Simulation summary

Q: What does r²SCAN+rVV10 give for a near-interface S vacancy complexed with 2 F atoms at a-Al$_2$O$_3$/monolayer MoS$_2$ (1.5 Å into the monolayer MoS2 from interface 1) (remark: one site in one model; includes a wider rearrangement of the stack; its depth differs with its charge; not checked against measurements)?
A: The binding energy (positive if bound) relative to 2 separate atoms of interstitial F 1.8 Å into the amorphous Al2O3 (Fermi level at the VBM of monolayer MoS2) is 2.62 eV and the binding energy (positive if bound) relative to 2 separate atoms of interstitial F 1.8 Å into the amorphous Al2O3 (Fermi level at mid-gap of monolayer MoS2) is 1.25 eV.